Calculated properties

HSE06+SOC predicts that the Ga0.375In0.625P–Ga0.875In0.125As heterointerface on Ga0.375In0.625P(001) has a band offset CBM(In0.125Ga0.875As) − CBM(In0.625Ga0.375P) of -0.219 eV, a band offset VBM(In0.625Ga0.375P) − VBM(In0.125Ga0.875As) of -0.468 eV, a calculated band gap E_g of Ga0.375In0.625P of 1.714 eV and a calculated band gap E_g of Ga0.875In0.125As of 1.028 eV.

r²SCAN+rVV10 gives a ZrSi (001) [Cmcm]/BaGeF6 (01-12) [R-3m] junction (remark: this method failed a lab check: work of separation) an interfacial work of separation of 0.66 J/m².

r²SCAN+rVV10 gives a RbLuO2 (0001) [R-3m]/InSe (0001) [R3m] junction an interfacial work of separation of 0.30 J/m², a shortest nearest-neighbour distance across the interface of 3.58 Å and an interfacial dipole energy of -2.72 eV.

r²SCAN+rVV10 with HSE06 band edges gives F-43m CdS(110) on I-42d CuInSe2(110) a band offset VBM(CdS) − VBM(CuInSe2) of -1.12 eV and a band offset CBM(CdS) − CBM(CuInSe2) of 0.25 eV. When the interface of CdS with CuInSe2 is measured, the valence band offset is 0.8 eV (CuInSe2's edge is the higher, polycrystal, Cu-poor CuInSe2 film surface, chemical bath deposited CdS with S/Se intermixing, photoelectron spectroscopy) and the conduction band offset is 0.31 eV (in size, (001) face, CdS on decapped CuInSe2(001), photoemission).

r²SCAN+rVV10 predicts that the interface between CuZn (110) and GaN (10−10) has an interface distance d_int of 2.09 Å.

r²SCAN+rVV10 gives a MoP (10-11) [P-6m2]/KBiS2 (10-14) [R-3m] junction (remark: this method failed a lab check: work of separation) an interfacial work of separation of 1.43 J/m².

r²SCAN+rVV10 predicts that the interface between Rh (111) and Nb-ended NbB2 (0001) (remark: this method failed its lab check) has an interfacial work of separation of 6.14 J/m², a work of adhesion (lesser of the work of separation and twice the metal surface energy) of 5.34 J/m² and an angle of contact of 0 degrees.

r²SCAN+rVV10 with HSE06 band edges gives InGaP2 (112) [P-4m2] [zincblende (110)] covered by CaSnO3 (10-14) [R-3] a band offset VBM(CaSnO3) − VBM(InGaP2) of -2.87 eV and a band offset CBM(CaSnO3) − CBM(InGaP2) of 0.15 eV.